Within ωB97M-V/SMD//B3LYP-D4, the transition state in the aqueous cleavage of the Hf-O bond of HfF3-OSi(OH)3 (a cluster model of a silicate of Hf) by OH⁻ (3 further explicit waters, etchant at 1 mol/L, hydrolysis; at this point: Hf-O breaks) is found to have a Wiberg index of the scissile Hf–O bond to the leaving group of 0.06, a net atomic charge of the hafnium centre from intrinsic atomic orbitals of 1.87 e and an IAO partial charge of the leaving oxygen atom of -0.93 e.

the first transition structure for solution-phase (water) scission of the Hf–N linkage of Hf(OH)3–NHHf(OH)3, a cluster model of an oxidised hafnium nitride surface, by H3PO4 (3 further explicit waters, etchant at 1 mol/L, a path on which the metal first binds the new group; at this point: Hf-O forms) was studied in ωB97M-V/SMD//B3LYP-D4, where its WBI(Hf–O, forming) equals 0.06.